* PtZnGe (space group F4̄3m), (111)-oriented surface: RPBE (remark: on the Ge side of (111), next to Ge and Pt) DFT-RPBE energy of side-by-side O₂ dissociation products -2.01 eV